Relaxed structures from a DFT study of Ru(CH2CHCHCH2)(PhEt) adsorbed on Ru(0001) precovered with 5.0 O per nm²

They can include metastable forms and reference structures, such as a clean host or a free molecule. Learned potentials proposed many of the starting structures, and made any amorphous part.

A slab (C12H16O8Ru101), relaxed in rev-vdW-DF2 with the first 50 atoms held:
137
Lattice="13.5531 0 0 -6.7765 11.7373 0 0 0 27.5" pbc="T T F"
Ru 0 1.565 6
Ru 2.711 1.565 6
Ru 5.421 1.565 6
Ru 8.132 1.565 6
Ru 10.842 1.565 6
Ru -1.355 3.912 6
Ru 1.355 3.912 6
Ru 4.066 3.912 6
Ru 6.777 3.912 6
Ru 9.487 3.912 6
Ru -2.711 6.26 6
Ru 0 6.26 6
Ru 2.711 6.26 6
Ru 5.421 6.26 6
Ru 8.132 6.26 6
Ru -4.066 8.607 6
Ru -1.355 8.607 6
Ru 1.355 8.607 6
Ru 4.066 8.607 6
Ru 6.776 8.607 6
Ru -5.421 10.955 6
Ru -2.711 10.955 6
Ru 0 10.955 6
Ru 2.711 10.955 6
Ru 5.421 10.955 6
Ru 1.355 0.782 8.138
Ru 4.066 0.782 8.138
Ru 6.777 0.782 8.138
Ru 9.487 0.782 8.138
Ru 12.198 0.782 8.138
Ru 0 3.13 8.138
Ru 2.711 3.13 8.138
Ru 5.421 3.13 8.138
Ru 8.132 3.13 8.138
Ru 10.843 3.13 8.138
Ru -1.355 5.477 8.138
Ru 1.355 5.477 8.138
Ru 4.066 5.477 8.138
Ru 6.777 5.477 8.138
Ru 9.487 5.477 8.138
Ru -2.711 7.825 8.138
Ru 0 7.825 8.138
Ru 2.711 7.825 8.138
Ru 5.421 7.825 8.138
Ru 8.132 7.825 8.138
Ru -4.066 10.172 8.138
Ru -1.355 10.172 8.138
Ru 1.355 10.172 8.138
Ru 4.066 10.172 8.138
Ru 6.777 10.172 8.138
Ru 5.418 1.545 10.299
Ru 8.143 1.549 10.305
Ru 0.019 1.557 10.313
Ru 2.704 1.554 10.258
Ru 10.839 1.573 10.257
Ru -1.364 3.925 10.253
Ru 1.366 3.918 10.293
Ru 4.07 3.898 10.256
Ru 6.775 3.935 10.282
Ru 9.495 3.908 10.281
Ru -2.697 6.252 10.277
Ru 0.001 6.26 10.257
Ru 2.719 6.254 10.28
Ru 5.43 6.252 10.278
Ru 8.107 6.25 10.265
Ru -4.06 8.617 10.278
Ru -1.347 8.618 10.304
Ru 1.371 8.601 10.315
Ru 4.07 8.605 10.274
Ru 6.789 8.611 10.266
Ru 0.003 10.943 10.252
Ru 5.425 10.947 10.292
Ru -5.416 10.962 10.252
Ru -2.708 10.956 10.274
Ru 2.705 10.954 10.262
Ru 5.448 3.104 12.328
Ru 8.095 3.103 12.34
Ru 9.468 5.477 12.334
Ru -2.718 7.825 12.329
Ru 6.777 0.831 12.384
Ru 9.504 0.814 12.419
Ru 12.24 0.768 12.378
Ru 0.032 3.119 12.374
Ru 10.844 3.149 12.422
Ru 2.706 3.201 12.386
Ru 4.009 5.37 12.35
Ru -1.374 5.489 12.424
Ru 1.441 5.461 12.393
Ru 2.765 7.809 12.43
Ru 8.142 7.815 12.375
Ru 0.011 7.872 12.379
Ru 5.448 7.949 12.35
Ru -4.06 10.14 12.429
Ru 1.331 10.134 12.416
Ru 4.135 10.124 12.385
Ru 6.718 10.15 12.371
Ru 1.284 0.835 12.461
Ru 4.08 0.819 12.454
Ru 6.83 5.407 12.483
Ru -1.347 10.133 12.457
O 10.899 1.553 13.641
O 2.698 1.694 13.65
O -1.304 3.913 13.643
O 0.073 6.322 13.595
O -5.522 10.907 13.628
O 2.774 10.9 13.59
O -2.709 10.92 13.67
O 0.01 11.032 13.654
H 8.361 2.894 14.281
Ru 5.076 6.474 14.318
C 9.128 5.604 14.436
C 9.219 7.048 14.361
H -3.339 7.513 14.531
C 7.758 5.021 14.584
C 8.067 7.876 14.604
H 5.674 3.117 14.702
C 2.597 8.033 14.669
H 2.171 9.041 14.715
H 8.253 8.931 14.827
H 9.963 5.078 14.922
H 1.841 7.265 14.877
C 7.801 3.561 15.021
H 2.685 5.396 15.222
C 6.933 7.273 15.3
C 6.493 2.893 15.419
C 6.816 5.85 15.38
H 6.607 1.801 15.468
C 3.788 7.918 15.495
C 3.648 5.488 15.728
H 4.299 8.845 15.774
H 8.518 3.482 15.867
H 6.518 7.892 16.101
H 4.008 4.564 16.185
C 4.102 6.733 16.226
H 6.462 5.404 16.318
H 6.146 3.243 16.403
H 4.804 6.787 17.062

A slab (C12H16O8Ru101), relaxed in rev-vdW-DF2 with the first 50 atoms held:
137
Lattice="13.5531 0 0 -6.7765 11.7373 0 0 0 27.5" pbc="T T F"
Ru 0 1.565 6
Ru 2.711 1.565 6
Ru 5.421 1.565 6
Ru 8.132 1.565 6
Ru 10.842 1.565 6
Ru -1.355 3.912 6
Ru 1.355 3.912 6
Ru 4.066 3.912 6
Ru 6.777 3.912 6
Ru 9.487 3.912 6
Ru -2.711 6.26 6
Ru 0 6.26 6
Ru 2.711 6.26 6
Ru 5.421 6.26 6
Ru 8.132 6.26 6
Ru -4.066 8.607 6
Ru -1.355 8.607 6
Ru 1.355 8.607 6
Ru 4.066 8.607 6
Ru 6.776 8.607 6
Ru -5.421 10.955 6
Ru -2.711 10.955 6
Ru 0 10.955 6
Ru 2.711 10.955 6
Ru 5.421 10.955 6
Ru 1.355 0.782 8.138
Ru 4.066 0.782 8.138
Ru 6.777 0.782 8.138
Ru 9.487 0.782 8.138
Ru 12.198 0.782 8.138
Ru 0 3.13 8.138
Ru 2.711 3.13 8.138
Ru 5.421 3.13 8.138
Ru 8.132 3.13 8.138
Ru 10.843 3.13 8.138
Ru -1.355 5.477 8.138
Ru 1.355 5.477 8.138
Ru 4.066 5.477 8.138
Ru 6.777 5.477 8.138
Ru 9.487 5.477 8.138
Ru -2.711 7.825 8.138
Ru 0 7.825 8.138
Ru 2.711 7.825 8.138
Ru 5.421 7.825 8.138
Ru 8.132 7.825 8.138
Ru -4.066 10.172 8.138
Ru -1.355 10.172 8.138
Ru 1.355 10.172 8.138
Ru 4.066 10.172 8.138
Ru 6.777 10.172 8.138
Ru -1.345 3.914 10.25
Ru -1.363 8.61 10.248
Ru -5.425 10.958 10.243
Ru 0.004 1.567 10.292
Ru 2.713 1.572 10.262
Ru 5.446 1.561 10.308
Ru 8.126 1.558 10.255
Ru 10.848 1.557 10.292
Ru 1.347 3.902 10.281
Ru 4.069 3.927 10.268
Ru 6.784 3.91 10.298
Ru 9.482 3.91 10.302
Ru -0.018 6.242 10.304
Ru -2.702 6.262 10.258
Ru 2.728 6.251 10.262
Ru 5.404 6.252 10.277
Ru 8.129 6.252 10.289
Ru -4.055 8.604 10.286
Ru 1.358 8.607 10.28
Ru 4.073 8.596 10.28
Ru 6.765 8.607 10.282
Ru -2.704 10.938 10.287
Ru 5.431 10.948 10.266
Ru -0.007 10.964 10.257
Ru 2.708 10.965 10.269
Ru 4.067 0.768 12.335
Ru 8.145 7.848 12.323
Ru 12.183 0.716 12.369
Ru 1.368 0.794 12.388
Ru 6.748 0.805 12.447
Ru 9.563 0.792 12.374
Ru 0.081 3.103 12.393
Ru 2.66 3.097 12.371
Ru 5.425 3.085 12.375
Ru 10.861 3.084 12.373
Ru 8.142 3.22 12.402
Ru -1.311 5.441 12.446
Ru 9.403 5.441 12.398
Ru 1.323 5.506 12.371
Ru 6.864 5.453 12.41
Ru -2.72 7.844 12.405
Ru 0.011 7.795 12.369
Ru 2.659 7.89 12.371
Ru 5.452 7.916 12.438
Ru 1.44 10.128 12.381
Ru 4.026 10.148 12.351
Ru 6.77 10.147 12.354
Ru -4.101 10.155 12.368
Ru -1.344 10.173 12.422
Ru 4.065 5.476 12.497
O 8.211 1.643 13.596
O 4.046 3.745 13.643
O -1.315 3.78 13.639
O -2.806 6.216 13.601
O 5.561 6.325 13.626
O 2.592 6.361 13.644
O -1.316 8.577 13.648
O 0.097 10.927 13.622
C 2.684 0.057 14.302
H 3.634 0.654 14.39
H 8.504 7.657 14.412
Ru 5.435 10.594 14.523
C 1.466 0.762 14.617
C -3.978 10.371 14.569
H -2.98 9.952 14.735
H 1.56 1.831 14.83
H 2.741 9.846 14.948
H 9.845 0.188 15.036
H 3.659 8.264 15.081
C -5.075 9.667 15.149
C 3.669 9.344 15.237
C 0.438 0.063 15.379
C 10.851 0.354 15.433
H 11.156 1.404 15.438
C 8.616 8.198 15.404
H -3.89 7.963 15.663
C 7.362 10.4 15.651
H 6.595 7.653 15.996
H -0.06 0.701 16.109
C 4.411 9.843 16.338
H 7.84 6.47 16.43
C 7.628 7.545 16.359
H 6.915 9.971 16.548
C 4.578 11.244 16.46
H 4.933 9.171 17.024
H 5.232 11.626 17.247
H 7.7 7.971 17.372

A slab (C12H16O8Ru101), relaxed in rev-vdW-DF2 with the first 50 atoms held:
137
Lattice="13.5531 0 0 -6.7765 11.7373 0 0 0 27.5" pbc="T T F"
Ru 0 1.565 6
Ru 2.711 1.565 6
Ru 5.421 1.565 6
Ru 8.132 1.565 6
Ru 10.842 1.565 6
Ru -1.355 3.912 6
Ru 1.355 3.912 6
Ru 4.066 3.912 6
Ru 6.777 3.912 6
Ru 9.487 3.912 6
Ru -2.711 6.26 6
Ru 0 6.26 6
Ru 2.711 6.26 6
Ru 5.421 6.26 6
Ru 8.132 6.26 6
Ru -4.066 8.607 6
Ru -1.355 8.607 6
Ru 1.355 8.607 6
Ru 4.066 8.607 6
Ru 6.776 8.607 6
Ru -5.421 10.955 6
Ru -2.711 10.955 6
Ru 0 10.955 6
Ru 2.711 10.955 6
Ru 5.421 10.955 6
Ru 1.355 0.782 8.138
Ru 4.066 0.782 8.138
Ru 6.777 0.782 8.138
Ru 9.487 0.782 8.138
Ru 12.198 0.782 8.138
Ru 0 3.13 8.138
Ru 2.711 3.13 8.138
Ru 5.421 3.13 8.138
Ru 8.132 3.13 8.138
Ru 10.843 3.13 8.138
Ru -1.355 5.477 8.138
Ru 1.355 5.477 8.138
Ru 4.066 5.477 8.138
Ru 6.777 5.477 8.138
Ru 9.487 5.477 8.138
Ru -2.711 7.825 8.138
Ru 0 7.825 8.138
Ru 2.711 7.825 8.138
Ru 5.421 7.825 8.138
Ru 8.132 7.825 8.138
Ru -4.066 10.172 8.138
Ru -1.355 10.172 8.138
Ru 1.355 10.172 8.138
Ru 4.066 10.172 8.138
Ru 6.777 10.172 8.138
Ru 2.724 10.947 10.25
Ru 10.836 1.542 10.286
Ru 0.012 1.565 10.301
Ru 2.71 1.562 10.257
Ru 5.424 1.56 10.258
Ru 8.135 1.562 10.26
Ru -1.357 3.922 10.259
Ru 1.352 3.926 10.27
Ru 4.056 3.933 10.312
Ru 6.787 3.917 10.287
Ru 9.493 3.912 10.277
Ru 5.42 6.25 10.252
Ru 8.129 6.24 10.265
Ru -2.724 6.268 10.262
Ru 0.007 6.261 10.263
Ru 2.719 6.255 10.254
Ru -4.046 8.612 10.26
Ru -1.359 8.609 10.258
Ru 1.365 8.613 10.289
Ru 4.074 8.614 10.319
Ru 6.787 8.617 10.304
Ru 5.43 10.941 10.257
Ru -5.422 10.952 10.265
Ru -2.708 10.966 10.293
Ru 0.007 10.966 10.299
Ru 10.865 3.077 12.335
Ru -1.331 5.512 12.315
Ru 8.199 7.823 12.35
Ru -0.012 7.866 12.322
Ru -1.328 10.179 12.328
Ru 1.355 0.826 12.425
Ru 6.756 0.783 12.448
Ru 9.487 0.812 12.416
Ru 12.202 0.835 12.382
Ru -0.036 3.156 12.356
Ru 2.678 3.164 12.368
Ru 5.414 3.18 12.386
Ru 8.151 3.202 12.384
Ru 4.071 5.427 12.45
Ru 6.798 5.424 12.379
Ru 9.489 5.428 12.443
Ru 1.301 5.453 12.394
Ru -2.648 7.852 12.439
Ru 2.695 7.869 12.388
Ru 5.459 7.875 12.396
Ru 1.316 10.132 12.382
Ru 6.754 10.131 12.446
Ru -4.019 10.162 12.368
Ru 4.094 0.785 12.451
Ru 4.084 10.121 12.457
O 8.161 1.676 13.643
O 2.637 6.292 13.608
O 5.487 6.311 13.618
O -5.359 10.906 13.618
O 2.64 10.897 13.626
O 5.425 1.648 13.666
O 2.69 1.662 13.656
O 5.422 11.052 13.666
Ru -1.551 4.18 14.429
C 8.582 6.39 14.425
H -0.112 7.754 14.459
C 8.771 7.819 14.46
C -3.402 8.3 14.496
C 9.688 5.485 14.7
H 7.592 6.007 14.69
C -2.273 7.419 14.668
H -1.19 10.113 14.705
H -3.27 9.351 14.77
H 8.005 8.435 14.944
C -2.559 6.023 15.1
H 11.783 1.576 15.216
H 0.267 2.325 15.245
H 9.363 4.555 15.174
C -0.951 7.977 15.183
H 1.14 3.93 15.339
H 10.053 2.166 15.36
C 0.191 3.4 15.444
C 11.114 2.401 15.473
C -0.909 9.45 15.554
H 0.109 9.748 15.844
H -0.646 7.367 16.055
H -2.337 5.92 16.176
C 11.498 3.37 16.435
C -0.732 3.886 16.425
H -1.596 9.68 16.382
H 10.744 3.873 17.047
H -0.492 4.753 17.046

A slab (C12H16O8Ru101), relaxed in rev-vdW-DF2 with the first 50 atoms held:
137
Lattice="13.5531 0 0 -6.7765 11.7373 0 0 0 27.5" pbc="T T F"
Ru 0 1.565 6
Ru 2.711 1.565 6
Ru 5.421 1.565 6
Ru 8.132 1.565 6
Ru 10.842 1.565 6
Ru -1.355 3.912 6
Ru 1.355 3.912 6
Ru 4.066 3.912 6
Ru 6.777 3.912 6
Ru 9.487 3.912 6
Ru -2.711 6.26 6
Ru 0 6.26 6
Ru 2.711 6.26 6
Ru 5.421 6.26 6
Ru 8.132 6.26 6
Ru -4.066 8.607 6
Ru -1.355 8.607 6
Ru 1.355 8.607 6
Ru 4.066 8.607 6
Ru 6.776 8.607 6
Ru -5.421 10.955 6
Ru -2.711 10.955 6
Ru 0 10.955 6
Ru 2.711 10.955 6
Ru 5.421 10.955 6
Ru 1.355 0.782 8.138
Ru 4.066 0.782 8.138
Ru 6.777 0.782 8.138
Ru 9.487 0.782 8.138
Ru 12.198 0.782 8.138
Ru 0 3.13 8.138
Ru 2.711 3.13 8.138
Ru 5.421 3.13 8.138
Ru 8.132 3.13 8.138
Ru 10.843 3.13 8.138
Ru -1.355 5.477 8.138
Ru 1.355 5.477 8.138
Ru 4.066 5.477 8.138
Ru 6.777 5.477 8.138
Ru 9.487 5.477 8.138
Ru -2.711 7.825 8.138
Ru 0 7.825 8.138
Ru 2.711 7.825 8.138
Ru 5.421 7.825 8.138
Ru 8.132 7.825 8.138
Ru -4.066 10.172 8.138
Ru -1.355 10.172 8.138
Ru 1.355 10.172 8.138
Ru 4.066 10.172 8.138
Ru 6.777 10.172 8.138
Ru 8.128 1.559 10.246
Ru 5.424 6.247 10.246
Ru 1.373 8.606 10.247
Ru 5.433 10.947 10.24
Ru 10.842 1.545 10.27
Ru 0.006 1.565 10.309
Ru 2.709 1.562 10.257
Ru 5.427 1.557 10.258
Ru -1.354 3.927 10.263
Ru 1.353 3.915 10.267
Ru 4.058 3.93 10.312
Ru 6.786 3.915 10.29
Ru 9.495 3.913 10.284
Ru 8.131 6.237 10.266
Ru -2.722 6.27 10.269
Ru 0.004 6.263 10.265
Ru 2.725 6.264 10.264
Ru -4.044 8.614 10.26
Ru -1.356 8.6 10.277
Ru 4.062 8.599 10.31
Ru 6.786 8.62 10.3
Ru -5.425 10.954 10.261
Ru -2.716 10.971 10.297
Ru 0.003 10.971 10.303
Ru 2.719 10.95 10.278
Ru 10.874 3.088 12.328
Ru -1.316 5.56 12.335
Ru 8.187 7.821 12.332
Ru -1.389 10.196 12.329
Ru 1.351 0.82 12.429
Ru 9.495 0.773 12.36
Ru 12.172 0.825 12.376
Ru -0.032 3.161 12.36
Ru 2.679 3.161 12.367
Ru 5.422 3.172 12.385
Ru 8.157 3.193 12.385
Ru 1.322 5.429 12.385
Ru 4.074 5.428 12.442
Ru 6.806 5.417 12.388
Ru -0.036 7.821 12.361
Ru 5.447 7.858 12.379
Ru 6.746 10.127 12.439
Ru -4.025 10.16 12.374
Ru 1.364 10.207 12.366
Ru 4.064 10.172 12.378
Ru 6.798 0.742 12.456
Ru 4.099 0.784 12.451
Ru 9.49 5.418 12.451
Ru -2.649 7.849 12.477
Ru 2.719 7.88 12.451
O 8.235 1.625 13.63
O 2.651 6.211 13.623
O 5.481 6.308 13.618
O 1.269 8.689 13.628
O -5.375 10.898 13.619
O 5.459 1.635 13.652
O 2.699 1.661 13.653
O 5.343 11.013 13.653
Ru -1.591 4.222 14.419
C 8.504 6.305 14.404
C 8.63 7.744 14.446
C -3.565 8.272 14.521
H -1.149 10.03 14.502
C 9.632 5.445 14.719
H 7.525 5.884 14.66
C -2.418 7.45 14.789
H -3.481 9.333 14.779
H 7.833 8.321 14.929
H -0.29 7.626 15.097
H 11.845 1.597 15.179
H 0.296 2.407 15.207
H 9.331 4.499 15.176
C -2.652 6.03 15.153
H 10.093 2.12 15.341
H 1.116 4.04 15.311
C 0.186 3.478 15.413
C 11.146 2.392 15.451
C -1.218 8.065 15.497
C -1.112 9.581 15.526
H -0.147 9.896 15.943
H -1.919 10.058 16.102
H -2.423 5.878 16.218
C 11.502 3.363 16.419
C -0.747 3.925 16.404
H -1.272 7.713 16.548
H 10.735 3.831 17.044
H -0.53 4.795 17.029

A slab (C12H16O8Ru101), relaxed in rev-vdW-DF2 with the first 50 atoms held:
137
Lattice="13.5531 0 0 -6.7765 11.7373 0 0 0 27.5" pbc="T T F"
Ru 0 1.565 6
Ru 2.711 1.565 6
Ru 5.421 1.565 6
Ru 8.132 1.565 6
Ru 10.842 1.565 6
Ru -1.355 3.912 6
Ru 1.355 3.912 6
Ru 4.066 3.912 6
Ru 6.777 3.912 6
Ru 9.487 3.912 6
Ru -2.711 6.26 6
Ru 0 6.26 6
Ru 2.711 6.26 6
Ru 5.421 6.26 6
Ru 8.132 6.26 6
Ru -4.066 8.607 6
Ru -1.355 8.607 6
Ru 1.355 8.607 6
Ru 4.066 8.607 6
Ru 6.776 8.607 6
Ru -5.421 10.955 6
Ru -2.711 10.955 6
Ru 0 10.955 6
Ru 2.711 10.955 6
Ru 5.421 10.955 6
Ru 1.355 0.782 8.138
Ru 4.066 0.782 8.138
Ru 6.777 0.782 8.138
Ru 9.487 0.782 8.138
Ru 12.198 0.782 8.138
Ru 0 3.13 8.138
Ru 2.711 3.13 8.138
Ru 5.421 3.13 8.138
Ru 8.132 3.13 8.138
Ru 10.843 3.13 8.138
Ru -1.355 5.477 8.138
Ru 1.355 5.477 8.138
Ru 4.066 5.477 8.138
Ru 6.777 5.477 8.138
Ru 9.487 5.477 8.138
Ru -2.711 7.825 8.138
Ru 0 7.825 8.138
Ru 2.711 7.825 8.138
Ru 5.421 7.825 8.138
Ru 8.132 7.825 8.138
Ru -4.066 10.172 8.138
Ru -1.355 10.172 8.138
Ru 1.355 10.172 8.138
Ru 4.066 10.172 8.138
Ru 6.777 10.172 8.138
Ru 0.005 1.562 10.24
Ru 8.145 6.248 10.244
Ru -2.713 10.96 10.234
Ru 2.717 1.541 10.309
Ru 5.42 1.55 10.265
Ru 10.849 1.542 10.297
Ru 8.131 1.556 10.254
Ru -1.332 3.919 10.293
Ru 1.341 3.921 10.297
Ru 4.078 3.924 10.281
Ru 6.776 3.92 10.298
Ru 9.485 3.935 10.302
Ru -2.716 6.249 10.258
Ru 0.002 6.244 10.291
Ru 2.709 6.275 10.255
Ru 5.428 6.254 10.304
Ru -4.064 8.609 10.308
Ru -1.362 8.618 10.284
Ru 1.379 8.598 10.282
Ru 4.055 8.603 10.255
Ru 6.782 8.593 10.282
Ru -5.404 10.959 10.288
Ru -0.01 10.973 10.306
Ru 2.726 10.962 10.287
Ru 5.411 10.963 10.298
Ru 2.727 3.11 12.331
Ru 10.841 3.146 12.318
Ru 0.022 7.888 12.32
Ru 1.3 10.146 12.327
Ru 6.841 10.138 12.326
Ru 9.575 0.746 12.409
Ru 12.13 0.737 12.409
Ru 1.386 0.764 12.379
Ru 4.022 0.78 12.429
Ru 6.807 0.77 12.435
Ru 0.005 3.212 12.401
Ru 5.408 3.219 12.394
Ru 8.172 3.163 12.376
Ru -1.27 5.43 12.409
Ru 1.286 5.434 12.4
Ru 4.139 5.417 12.398
Ru 6.71 5.443 12.402
Ru 9.476 5.424 12.447
Ru -2.68 7.842 12.378
Ru 5.451 7.839 12.375
Ru 2.67 7.856 12.444
Ru 8.099 7.909 12.401
Ru -4.125 10.12 12.408
Ru -1.283 10.098 12.406
Ru 4.074 10.255 12.414
O -0.016 1.573 13.559
O 5.4 1.643 13.604
O 8.253 1.599 13.618
O 2.7 6.159 13.578
O -2.626 6.275 13.593
O 8.047 6.317 13.599
O 4.13 8.67 13.612
O -2.701 10.833 13.602
H 2.948 3.192 14.434
C 3.046 3.257 15.578
H 3.509 1.125 15.719
C 4.372 3.889 15.85
H 3.589 5.921 15.806
H 1.788 1.525 15.87
H 2.239 3.951 15.861
C 4.491 5.314 15.893
C 5.569 3.132 16.044
C 5.745 5.956 16.049
C 2.802 1.86 16.132
H 5.517 2.045 16.077
H 5.795 7.045 16.087
C 6.832 3.761 16.193
C 6.916 5.177 16.241
H 7.725 3.15 16.336
H 7.879 5.667 16.393
H 2.899 1.861 17.228
Ru 5.402 4.526 17.754
H 3.923 6.634 19.014
H 5.857 2.129 19.258
C 4.299 5.638 19.257
C 5.387 3.105 19.394
C 5.67 5.522 19.639
C 6.233 4.211 19.711
H 3.546 4.971 19.686
H 6.324 6.394 19.723
H 4.367 3.057 19.787
H 7.311 4.095 19.849

A slab (C12H16O8Ru101), relaxed in rev-vdW-DF2 with the first 50 atoms held:
137
Lattice="13.5531 0 0 -6.7765 11.7373 0 0 0 27.5" pbc="T T F"
Ru 0 1.565 6
Ru 2.711 1.565 6
Ru 5.421 1.565 6
Ru 8.132 1.565 6
Ru 10.842 1.565 6
Ru -1.355 3.912 6
Ru 1.355 3.912 6
Ru 4.066 3.912 6
Ru 6.777 3.912 6
Ru 9.487 3.912 6
Ru -2.711 6.26 6
Ru 0 6.26 6
Ru 2.711 6.26 6
Ru 5.421 6.26 6
Ru 8.132 6.26 6
Ru -4.066 8.607 6
Ru -1.355 8.607 6
Ru 1.355 8.607 6
Ru 4.066 8.607 6
Ru 6.776 8.607 6
Ru -5.421 10.955 6
Ru -2.711 10.955 6
Ru 0 10.955 6
Ru 2.711 10.955 6
Ru 5.421 10.955 6
Ru 1.355 0.782 8.138
Ru 4.066 0.782 8.138
Ru 6.777 0.782 8.138
Ru 9.487 0.782 8.138
Ru 12.198 0.782 8.138
Ru 0 3.13 8.138
Ru 2.711 3.13 8.138
Ru 5.421 3.13 8.138
Ru 8.132 3.13 8.138
Ru 10.843 3.13 8.138
Ru -1.355 5.477 8.138
Ru 1.355 5.477 8.138
Ru 4.066 5.477 8.138
Ru 6.777 5.477 8.138
Ru 9.487 5.477 8.138
Ru -2.711 7.825 8.138
Ru 0 7.825 8.138
Ru 2.711 7.825 8.138
Ru 5.421 7.825 8.138
Ru 8.132 7.825 8.138
Ru -4.066 10.172 8.138
Ru -1.355 10.172 8.138
Ru 1.355 10.172 8.138
Ru 4.066 10.172 8.138
Ru 6.777 10.172 8.138
Ru 5.419 6.256 10.23
Ru -5.423 10.947 10.237
Ru -0.01 1.55 10.308
Ru 2.72 1.579 10.284
Ru 5.425 1.569 10.256
Ru 8.129 1.577 10.291
Ru 10.859 1.571 10.259
Ru -1.365 3.898 10.31
Ru 1.367 3.912 10.25
Ru 4.061 3.901 10.275
Ru 6.774 3.91 10.29
Ru 9.496 3.914 10.26
Ru -2.719 6.264 10.282
Ru 0.002 6.274 10.275
Ru 2.688 6.264 10.295
Ru 8.149 6.252 10.275
Ru -4.055 8.614 10.283
Ru -1.342 8.606 10.266
Ru 1.349 8.602 10.266
Ru 4.066 8.588 10.267
Ru 6.77 8.617 10.29
Ru -2.709 10.953 10.272
Ru 0.005 10.959 10.272
Ru 2.708 10.951 10.294
Ru 5.434 10.956 10.258
Ru 5.409 7.78 12.35
Ru 8.169 7.815 12.333
Ru 9.411 0.736 12.402
Ru 1.384 0.786 12.376
Ru 4.098 0.813 12.353
Ru 6.827 0.751 12.369
Ru -0.017 3.072 12.381
Ru 2.73 3.063 12.39
Ru 8.064 3.107 12.403
Ru -1.382 5.46 12.378
Ru 1.344 5.465 12.429
Ru 4.019 5.513 12.366
Ru 6.791 5.502 12.355
Ru 9.522 5.554 12.378
Ru -2.787 7.817 12.383
Ru 2.72 7.859 12.364
Ru 4.083 10.142 12.355
Ru -4.05 10.184 12.355
Ru -1.39 10.225 12.369
Ru 6.776 10.155 12.423
Ru 1.383 10.266 12.398
Ru 12.186 0.824 12.467
Ru 10.895 3.148 12.456
Ru 5.416 3.203 12.466
Ru -0.001 7.821 12.496
O 1.369 3.802 13.628
O 9.43 3.979 13.588
O -1.497 8.698 13.624
O -5.34 10.973 13.647
O 10.728 1.541 13.658
O -0.065 6.171 13.677
O 1.463 8.732 13.653
O 5.365 10.9 13.651
H 8.166 8.142 14.319
Ru 5.502 1.619 14.438
C 5.443 4.314 14.435
C 4.175 5.059 14.518
C 6.661 5.146 14.524
C 4.151 6.479 14.515
C 5.361 7.291 14.488
C 6.622 6.57 14.571
H 3.222 6.97 14.821
H 3.287 4.526 14.864
H 7.576 4.658 14.871
C 7.856 7.309 15.031
H 5.303 8.27 14.975
H 8.707 6.614 15.082
H 3.192 0.05 15.232
H 5.48 3.451 15.19
H -2.01 10.842 15.257
C 4.269 0.065 15.417
H 0.103 11.177 15.357
H 8.069 0.828 15.499
C 7.029 0.501 15.568
H 6.952 8.86 16.295
C 4.765 0.982 16.386
C 7.68 8.041 16.369
C 6.172 1.198 16.466
H 8.64 8.471 16.685
H 4.091 1.653 16.925
H 6.547 2.027 17.073
H 7.339 7.338 17.144
